At the DFT (r2SCAN) level, BaInGe in P63/mmc shows a color coordinate L* of 71, a CIELAB a* of -2, a b* (CIELAB color) of -1 and a C*_ab of 2. At the DFT (r2SCAN) level, NbCuP2 in Pnma shows a color coordinate L* of 76, a CIELAB a* of 0.00, a b* (CIELAB color) of 1 and a C*_ab of 1. According to r2SCAN+rVV10, La6As3P2Te in C2/m has a color coordinate L* of 63, a CIELAB a* of 2, a b* (CIELAB color) of 0.00 and a C*_ab of 2. At the DFT (r2SCAN) level, SmCr2Si2 in I4/mmm shows a color coordinate L* of 77, a CIELAB a* of 2, a b* (CIELAB color) of 7 and a C*_ab of 8. According to DFT (r2SCAN), Mo3Al8 in C2/m has a color coordinate L* of 76, a CIELAB a* of 0.00, a b* (CIELAB color) of -2 and a C*_ab of 2. At the DFT (r2SCAN) level, ZrCo4Ni in F-43m shows a color coordinate L* of 80, a CIELAB a* of 3, a b* (CIELAB color) of -4 and a C*_ab of 5. At the DFT (r2SCAN) level, MgAu6Ga in P4/mmm shows a color coordinate L* of 81, a CIELAB a* of 4, a b* (CIELAB color) of 5 and a C*_ab of 6. At the DFT (r2SCAN) level, Cu3PS4 in P-43m shows a color coordinate L* of 63, a CIELAB a* of -2, a b* (CIELAB color) of -5 and a C*_ab of 5. According to DFT (r2SCAN), MgCu4Zn8 in I4/m has a color coordinate L* of 85, a CIELAB a* of 0.00, a b* (CIELAB color) of -3 and a C*_ab of 3. At the DFT (r2SCAN) level, Ba2RhPt in Amm2 shows a color coordinate L* of 71, a CIELAB a* of 2, a b* (CIELAB color) of -3 and a C*_ab of 3. According to DFT (r2SCAN), Mg4Sb2N in I4/mmm has a color coordinate L* of 55, a CIELAB a* of -1, a b* (CIELAB color) of -14 and a C*_ab of 14. According to DFT (r2SCAN), Fe4Rh in R-3m has a color coordinate L* of 80, a CIELAB a* of 1, a b* (CIELAB color) of 6 and a C*_ab of 6. According to DFT (r2SCAN), La2PdPt4Zn3 in P-4m2 has a color coordinate L* of 77, a CIELAB a* of 1, a b* (CIELAB color) of 3 and a C*_ab of 3. According to DFT (r2SCAN), Nb6RhPd in Pm-3 has a color coordinate L* of 86, a CIELAB a* of -2, a b* (CIELAB color) of 0.00 and a C*_ab of 2. At the DFT (r2SCAN) level, Mg2Hf2Rh3 in R-3m shows a color coordinate L* of 77, a CIELAB a* of -3, a b* (CIELAB color) of 10 and a C*_ab of 10. At the DFT (r2SCAN) level, Sc4Pt3Cu in R-3m shows a color coordinate L* of 73, a CIELAB a* of 3, a b* (CIELAB color) of 30 and a C*_ab of 31. At the DFT (r2SCAN) level, Mg6Ga5Al in Immm shows a color coordinate L* of 88, a CIELAB a* of 2, a b* (CIELAB color) of -4 and a C*_ab of 4. According to DFT (r2SCAN), Hf3SnC in Cmcm has a color coordinate L* of 73, a CIELAB a* of 3, a b* (CIELAB color) of 4 and a C*_ab of 5. At the DFT (r2SCAN) level, ScZrCoZn in F-43m shows a color coordinate L* of 74, a CIELAB a* of 3, a b* (CIELAB color) of 7 and a C*_ab of 7. At the DFT (r2SCAN) level, BaMg6In4 in P-6m2 shows a color coordinate L* of 87, a CIELAB a* of 1, a b* (CIELAB color) of -1 and a C*_ab of 2. At the DFT (r2SCAN) level, MgAu5Al in P4/mmm shows a color coordinate L* of 91, a CIELAB a* of 1, a b* (CIELAB color) of 5 and a C*_ab of 5. According to DFT (r2SCAN), V5Ru4Ir in P4/mmm has a color coordinate L* of 82, a CIELAB a* of 1, a b* (CIELAB color) of -1 and a C*_ab of 1. According to DFT (r2SCAN), Ti2Pt9Al in P4/mmm has a color coordinate L* of 83, a CIELAB a* of -2, a b* (CIELAB color) of 0.00 and a C*_ab of 3. According to DFT (r2SCAN), HfNbMn2 in P4/mmm has a color coordinate L* of 84, a CIELAB a* of -3, a b* (CIELAB color) of 1 and a C*_ab of 3.